DFT results

Y8CGe3Te4 (R-3m), Sb substituting for Ge, 1 in 6 by DFT (r2SCAN) => energy of substitution -0.65 eV
YRhBi2 (No. 12), Ag-on-Rh substitution, 1 of 8 replaced by DFT (r2SCAN) (remark: doubtful: the cells may differ in a second way, such as a distortion that only some of them made, so their differences needn't come from the stated change) => energy of substitution 0.65 eV